lone molybdenum adatom on a pseudomorphic Pt monolayer film on Ir(111) by r2SCAN+rVV10 (remark: functionals disagree on its spin; the added element's arrangement is assumed) → nearest Pt neighbor distance at the minimum-energy binding site 2.59 angstrom, had at the global-minimum site (zero at the clean surface's outermost atom) 2.09 angstrom, net Bader charge at the lowest-energy adsorption site 0.82 e, adatom local spin magnetic moment, magnitude, by Hirshfeld analysis at the energetically most favourable site 3.38 μ_B, hcp-site energy referenced to the fcc site 0.020 eV
single Ru atom adsorbed on a pseudomorphic Pt single layer on Ru(0001) by r2SCAN+rVV10 (remark: the added element's arrangement is assumed) → nearest Pt neighbor distance at the minimum-energy binding site 2.54 angstrom, had at the global-minimum site (zero at the clean surface's outermost atom) 1.98 angstrom, net Bader charge at the lowest-energy adsorption site 0.52 e, adatom local spin magnetic moment, magnitude, by Hirshfeld analysis at the energetically most favourable site 3.01 μ_B, hcp-site energy referenced to the fcc site -0.035 eV
single H adatom on the Pt(111) surface by r2SCAN+rVV10 (remark: the program warned about an electronic state) → nearest Pt neighbor distance at the minimum-energy binding site 1.85 angstrom, had at the global-minimum site (zero at the clean surface's outermost atom) 0.89 angstrom, net Bader charge at the lowest-energy adsorption site -0.06 e, adatom local spin magnetic moment, magnitude, by Hirshfeld analysis at the energetically most favourable site 0.00 μ_B, hcp-site energy referenced to the fcc site 0.076 eV